## tetragonal YbBi₂O₄I (P4/mmm, #123), neutral bismuth antisite on the iodine site (Bi_I), relative to the pure elements, supercell of 32 atoms
SevenNet-l3i5 (machine-learned potential) results
E_form: 0.89 eV

## WRh3 (Pmmn), (100) surface, 4.3 Å film
DFT-HSE06 results
calculated band gap Eg: 0.00 eV